First-principles data

When AuAlN2 [R3m] is calculated with rSCAN, the near-Fermi-level density of states (DOS, window half-width ≈ 0.2 eV) is 0.585 states/eV per atom and the Fermi-surface average of vF is 2.871 10⁵ m/s.